Calculated properties

polar orthorhombic (Pca21) ZrO2 with Sc on 6.25% of the cation sites and compensating vacancies on 1.56% of the O sites, (001) film at +1% biaxial strain, one quasi-random Zr30Sc2O63 cell / HSE06 on r2SCAN+rVV10 geometries (remark: not checked against measurements) / calculated band-gap energy (counting any defect levels) 4.9 eV
GaN(0001) with a mixed termination of 75% Ga–OH and 25% Ga–H2O, etch step *Ga + *OH + HCl(g) → *Ga-Cl + H2O(g) (HCl turning OH into H2O), simulation cell with a 1.05 nm² cross-section parallel to the surface / RPBE//r2SCAN+rVV10 (remark: not checked against measurements; the polar slab has an unscreened field; the surface is metastable, as it has a lower form) / reaction energy from the separated reactants to the separated products, at the best site found -0.44 eV